Calculated properties

DFT-PBEsol predicts that VNbTi2O8 in Pmmm, orthorhombic has a N(E) within ~0.4 eV of EF of 0.416 states/eV per atom, a DOS spin polarization near EF of 60.45 % and a maximum site-projected spin moment of 1.006 μ_B.
DFT-PBEsol predicts that PbHgPt10Si2 in Pmmm, orthorhombic (-1.5% biaxial strain in the (100) plane) has a N(E) within ~0.4 eV of EF of 0.447 states/eV per atom, a strain energy Es of 5.279 meV/atom and a mean in-plane stress (negative in compression) of -3.520 GPa.
DFT (LDA) gives pyrite CoS2 (spins ferromagnetic) a N(E) within ~0.4 eV of EF of 0.774 states/eV per atom and a maximum site-projected spin moment of 0.007 μ_B. In the lab, CoS2 (pyrite type, Pa-3) shows an ordered moment of 0.882 μB (single crystal, for Co, 20 K, unpolarised neutron diffraction).
DFT-PBE gives Ga3Bi2InN6 in P31m, trigonal a N(E) within ~0.4 eV of EF of 0.084 states/eV per atom.
DFT-PBEsol gives SnHf5N6 in C2/m, monoclinic (-1.2% biaxial strain in the (010) plane) a N(E) within ~0.4 eV of EF of 0.291 states/eV per atom, a strain energy Es of 4.611 meV/atom and a mean in-plane stress (negative in compression) of -5.009 GPa.
r2SCAN+D3(BJ) gives MoWTa2S8 in Cm, monoclinic (+2.4% biaxial strain in the (001) plane, other dimensions held) a N(E) within ~0.4 eV of EF of 0.365 states/eV per atom, a strain energy Es of 9.343 meV/atom and a mean in-plane stress (negative in compression) of 3.136 GPa.
DFT-PBE gives Ti3V2Si3 in P63/mcm (+3% biaxial strain in the (10-10) plane, other dimensions held) a N(E) within ~0.4 eV of EF of 0.747 states/eV per atom, a strain energy Es of 27.17 meV/atom and a mean in-plane stress (negative in compression) of 9.635 GPa.
DFT (LDA) gives Nb2TiRuO8 in P2/m a N(E) within ~0.4 eV of EF of 0.403 states/eV per atom, a DOS spin polarization near EF of -10.42 % and a maximum site-projected spin moment of 0.284 μ_B.